Simulation summary

InGaZnO4 with an amorphous structure, O atom (neighbours Ga at 1.84 Å (which has 4 O), Zn at 1.99 Å (4 O), In at 2.16 Å (5 O); 2.35 Å from the defect) at an O vacancy holding one H (charge +1; as H on metal; the missing O was bonded to 1 In, 1 Ga and 2 Zn; nearest metals Zn at 2.1 Å, Ga at 2.1 Å, In at 2.1 Å, Zn at 2.3 Å and Zn at 3.3 Å) by LAK on r²SCAN geometries (remark: such values missed their lab check; a learned potential made the glass; the sign means little, as η is near 1) -> quadrupole coupling C_Q of ¹⁷O 4.56 MHz, field-gradient asymmetry η 0.92
a-SiO2 slab with 4.1 surface OH per nm², reaction O-H* + SiH3Me → O-SiH2Me* + H2 (SiH3Me = methylsilane), 1.45 nm² cell, gas at 10 Pa by transition-state theory on r²SCAN+rVV10 (remark: this method missed its lab check on sticking probabilities; one patch of a glass that a learned potential made; the slab has a lower form) -> log10 of the net rate per site in s⁻¹, ignoring competing reactions (150 °C) -11.0, log10 of the net rate per site in s⁻¹, ignoring competing reactions (250 °C) -8.9, log10 of the net rate per site in s⁻¹, ignoring competing reactions (350 °C) -7.4, log10 of the net rate per site in s⁻¹, ignoring competing reactions (450 °C) -6.3